Calculated properties

| Crystal | Space group | System | Theory | Remark | Result |
|---|---|---|---|---|---|
| AlBP$_2$ | P3m1 | - | PBEsol | - | lowest q = 0 optical phonon frequency ν$_{opt}$ (minus sign if imaginary) 120.1 cm⁻¹ |
| KO$_3$Cl phase II | R3m | - | PBEsol | - | lowest q = 0 optical phonon frequency ν$_{opt}$ (minus sign if imaginary) 95.20 cm⁻¹ |
| Ta$_2$MoN$_3$ | P-6m2 | - | r²SCAN | - | lowest q = 0 optical phonon frequency ν$_{opt}$ (minus sign if imaginary) 120.1 cm⁻¹ |
| fluorite-type LaH2 | Fm-3m | +3% biaxial strain in the (001) plane, other dimensions held | SevenNet-0 (machine-learned potential) | - | lowest q = 0 optical phonon frequency ν$_{opt}$ (minus sign if imaginary) 490.0 cm⁻¹ |
| VNbC | P3m1 | - | PBEsol | - | lowest q = 0 optical phonon frequency ν$_{opt}$ (minus sign if imaginary) 183.2 cm⁻¹ |
| GaAlP$_2$ | P3m1 | - | PBEsol | - | lowest q = 0 optical phonon frequency ν$_{opt}$ (minus sign if imaginary) 88.54 cm⁻¹; mean κ$_{lat}$ (T = 300 K) 49.37 W/(m K); basal-plane (⊥ c) lattice thermal conductivity at room temperature 53.50 W/(m K); c-axis component of the lattice thermal conductivity tensor at room temperature 41.10 W/(m K); average κ$_L$ at room temperature (isotopically pure) 50.49 W/(m K) |
| Pt$_2$CuAl | P4/mmm | - | EAM (force field) | doubtful: it relaxed to a cell whose proportions differ from the given one's by over 8% | lowest q = 0 optical phonon frequency ν$_{opt}$ (minus sign if imaginary) 103.2 cm⁻¹ |
| TiMo$_2$ | I4/mmm | - | PBEsol | - | lowest q = 0 optical phonon frequency ν$_{opt}$ (minus sign if imaginary) 223.2 cm⁻¹; ρ$_{ph}$(300 K) in the ab plane 6.814 micro-ohm cm; phonon-limited resistivity along the c axis at room temperature 15.73 micro-ohm cm; electron-phonon mass enhancement parameter λ 0.317; 300 K electron mean free path 9.706 nm |